DFT results

compound, space group, case, functional, remark, result, experimental value
Al1 Pt4 Zn3, #139, -, WC, -, volume 14.1 Å³/atom, -
C2 Hf1 Si1, #26, -1.2% biaxial strain in the (001) plane, AM05, -, theoretical smallest direct gap 0.390 eV, -
Ir2 Pd3 Ru1 Zn6, #65, -, PET-MAD-S 1.6 (machine-learned potential), -, formation energy -0.38 eV/atom, -
Cs2WO4, I-42m, -, PBEsol, -, lowest optical phonon at the zone centre (negative if imaginary) 31.55 cm⁻¹; mean electronic relative permittivity 2.205; long-wavelength refractive index (mean over directions) 1.485; birefringence (extraordinary less ordinary index) 0.003, -
Bi1 O1 S2 Sb1, #46, on the lattice of YBiOS2, r2SCAN, without LO-TO splitting, highest zone-center phonon frequency 452 cm-1, -
Cu2CdSnSeTe3, Cm, +3% uniaxial strain along [010], MACE-MPA-0 (machine-learned potential), without LO-TO splitting, highest zone-center phonon frequency 186 cm-1, -
K2ZrClI3Br2, Cm, -, PBEsol, doubtful, hole mass (harmonic mean over directions) 1.113 m_e, -
Mo1 Se3 Te1 Zr1, #156, -, HSE06, -, density of states within about 0.2 eV of the Fermi level 0.262 states/eV per atom, -
Cd2 Mg1 O3, #9, -, HSE12, -, theoretical smallest direct gap 2.434 eV, -
ordered MgS0.5Te0.5, #122, -, r2SCAN, -, volume 27.6 Å³/atom, -
Al1 Sc1 Zn2, #123, -, PET-OMat-S (machine-learned potential), -, bulk modulus 79 GPa, -
L12 YAl3, Pm-3m, -, PBEsol, -, phonon-limited resistivity at 300 K 8.0 μΩ cm, -
LuPd2Si2, I4/mmm, -, r2SCAN, -, "density of states within about 0.2 eV of the Fermi level 0.448 states/eV per atom; Drude plasma energy (mean over directions) 5.650 eV; Drude plasma energy (in the basal plane) 4.803 eV; Drude plasma energy (along c) 7.044 eV; resistivity times mean free path, ρλ (mean over directions) 10.91 10⁻¹⁶ Ω m²; resistivity times mean free path, ρλ (in the basal plane) 14.21 10⁻¹⁶ Ω m²", -
Pt1 S6 Ti1 Zr1, #156, -, rVV10, -, formation energy -1.19 eV/atom, -
Ba2 Ni1 Si3, #25, -, r2SCAN, -, formation energy -0.48 eV/atom, -
Ge1 La3, #221, -, r2SCAN, -, volume 29.2 Å³/atom, -
Sr2SSe, R-3m, -, PET-OMAD-S (machine-learned potential), -, volume 28.2 Å³/atom, -
Au3 Ru1, #65, -, TPSS, -, density of states within about 0.2 eV of the Fermi level 0.725 states/eV per atom; mean Fermi velocity 3.789 10⁵ m/s, -
Ge1 Si2, #156, -, GFN1-xTB (tight binding), -, theoretical band gap 0.38 eV, -
NbPt2S2Se4, P3m1, -, rVV10, -, volume 21.8 Å³/atom, -
rutile vanadium(IV) oxide, -, at 2.5 GPa, r2SCAN, -, lattice constant a 4.524 Å; lattice constant c 2.822 Å; density 4.768 g/cm³; mean distance to the nearest neighbour 1.906 Å; shortest distance from V to its first shell of neighbours 1.906 Å; longest distance from V to its first shell of neighbours 1.918 Å, "VO2 (C4 (rutile type), P42/mnm) at ambient pressure: density 4.65 g/cm³; VO2 (rutile, P42/mnm) at ambient pressure: a = 4.556, c = 2.86 Å (high-temperature form)"
Hf2 Se4 Te2 V1, #156, -, rVV10, -, bulk modulus 33 GPa, -
Lu2 Mn3 Ni1 Sn4, #21, -, PBEsol, -, theoretical band gap 0.00 eV, -
Ba1 Cd1 O6 Se2, #148, -, PBEsol, -, elastic Debye temperature 269.7 K, -